Computed values

Task: estimate the DFT-r2SCAN result for AgCdInS3 (010) [No. 8] (6.1 Å slab).
Answer: calculated E_g (direct) 1.621 eV

Task: estimate the HISS result for an ultrathin sheet of In3Ga3SSe5 [No. 8] (2-layer).
Answer: calculated E_g (direct) 2.474 eV

Task: estimate the rVV10 result for TlCuS [No. 129] (remark: doubtful: the gap is so narrow that the bands may be crossed or inverted).
Answer: calculated E_g (direct) 0.688 eV

Task: estimate the DFT-HSE06 result for the (010) surface of CsVO3 [Pbcm] (18.2 Å film).
Answer: calculated E_g (direct) 4.512 eV

Q: What does r2SCAN+D4 give for the (100) surface of CdZn4O5 [I-4] (14.7 Å film)?
A: The calculated E_g (direct) is 1.002 eV.

Q: What does HSE06+D3(BJ) give for a sheet of RhTeBr [P3m1] (2 layers)?
A: The calculated E_g (direct) is 2.017 eV.

Q: What does DFT-HSE06 give for the (010) surface of CsAu2P [Cmcm] (14.4 Å film)?
A: The calculated E_g (direct) is 1.687 eV.

Q: What does DFT-HSE06 give for CaZrP2 (11-20) [No. 160] (7.6 Å slab)?
A: The calculated E_g (direct) is 0.801 eV.

Task: estimate the DFT-r2SCAN result for LiBiF4 (001) [No. 88] (5.6 Å slab).
Answer: calculated E_g (direct) 4.984 eV

Task: estimate the HISS+SOC result for an ultrathin sheet of GaBNP [No. 12] (2-layer).
Answer: calculated E_g (direct) 3.494 eV

Task: estimate the DFT-PBEsol result for CaYAgS3 (100) [No. 11] (14.6 Å slab).
Answer: calculated E_g (direct) 1.048 eV

Q: What does DFT (LDA) give for RbScO2 (110) [No. 122] (10.5 Å slab)?
A: The calculated E_g (direct) is 2.746 eV.

Q: What does DFT-r2SCAN give for zircon-type ScAsO4 (110) [No. 141] (7.1 Å slab)?
A: The calculated E_g (direct) is 3.981 eV.

Task: estimate the mBEEF result for GaAl2P3 (110) [No. 20] (5.2 Å slab).
Answer: calculated E_g (direct) 2.199 eV

Q: What does DFT-PBEsol give for Sc2S2Te (010) [No. 71] (7.6 Å slab)?
A: The calculated E_g (direct) is 1.217 eV.

Task: estimate the HISS result for HgZn4Se2Te3 [No. 160].
Answer: calculated E_g (direct) 0.920 eV

Q: What does rVV10 give for the (001) surface of PbPo [Fm-3m] (13.1 Å film)?
A: The calculated E_g (direct) is 0.760 eV.

Q: What does DFT-PBEsol give for monoclinic AlNbO4 (001) (12.3 Å slab)?
A: The calculated E_g (direct) is 3.396 eV.

Task: estimate the HSE06@PBE result for a (010)-oriented surface of scotlandite (PbSO3) (5.3 Å slab).
Answer: calculated E_g (direct) 4.468 eV

Experiment gives bulk GaAs (cubic, F-43m) a band gap of 1.42 eV (direct).
Q: What does HSEsol give for GaAs (100) [No. 136] (10.4 Å slab)?
A: The calculated E_g (direct) is 1.652 eV.

Q: What does GW (G₀W₀@r2SCAN) give for RbHgF2Br (110) [No. 11] (3.9 Å slab)?
A: The calculated E_g (direct) is 7.220 eV.

Q: What does EV93 give for YScCS (11-20) [No. 160] (7.1 Å slab)?
A: The calculated E_g (direct) is 1.042 eV.

Q: What does DFT-HSE06 give for YSc2N3 [No. 11]?
A: The calculated E_g (direct) is 0.959 eV.

Task: estimate the HSEsol result for the (11-20) surface of KClF2 [R-3m] (6.5 Å film).
Answer: calculated E_g (direct) 5.160 eV

Q: What does HSEsol give for Na3BrI2 (100) [No. 71] (11.0 Å slab)?
A: The calculated E_g (direct) is 4.193 eV.

Experimentally, bulk HgS (α (cinnabar, hexagonal), P3121) has a band gap of 2.0 eV.
Q: What does DFT-HSE06 give for HgS (100) [No. 59] (8.4 Å slab)?
A: The calculated E_g (direct) is 1.719 eV.

Task: estimate the BLYP result for AgInHfS3 (110) [No. 63] (3.5 Å slab) (remark: doubtful: the gap is so narrow that the bands may be crossed or inverted).
Answer: calculated E_g (direct) 0.097 eV

When bulk Al2O3 (α, R-3c) is measured, the band gap is 8.8 eV (300 K).
Task: estimate the DFT-HSE06 result for Al2O3 (100) [No. 36] (9.7 Å slab).
Answer: calculated E_g (direct) 4.042 eV

Task: estimate the DFT-PBEsol result for Ta2TiO6 (001) [No. 136] (4.4 Å slab).
Answer: calculated E_g (direct) 1.237 eV

Q: What does DFT-HSE06 give for a (11-20) film of Y2CF2 (about 7 Å thick (on the ordered crystal's own axes))?
A: The calculated E_g (direct) is 1.881 eV.

Q: What does r2SCAN+D3(BJ) give for an ultrathin sheet of In2Sb4Se4Te5 [No. 8] (1 layer thick)?
A: The calculated E_g (direct) is 0.809 eV.

In the lab, SrO (NaCl type, Fm-3m) shows a smallest direct gap of 5.79 eV (single crystal, 2 K, direct gap at X point).
Q: What does N12-SX give for SrO [No. 194]?
A: The calculated E_g (direct) is 4.098 eV.